Calculated properties

HSE06-D3(BJ) run on α-quartz SiO2(10-10) with 7.6 vicinal silanols per nm², band of the O-H stretch of weakly hydrogen-bonded OH bonded to Si (one mode per cell) at the reacting site before the step O-H* + SiMe3(NMe2) → O-SiMe3* + HNMe2, 1.3 nm² cell finished: mean bond distance of the stretching bonds = 0.967 Å